Simulation summary

WSeTe, freestanding sheet, double layer, interlayer rotation 180°, Te at the W top site; BLYP (remark: doubtful); VBM depth below vacuum: 5.1 eV
BiSbSeTe2, freestanding sheet; HSE03 (remark: doubtful); VBM depth below vacuum: 5.4 eV
tungsten disulphide, freestanding sheet, parallel-stacked bilayer, S on top of S; DFT-LDA; VBM depth below vacuum: 5.8 eV
Bi2Te3, sheet, two layers, turned 180°, Te over Bi; PBE+D3(BJ) (remark: doubtful); VBM depth below vacuum: 5.0 eV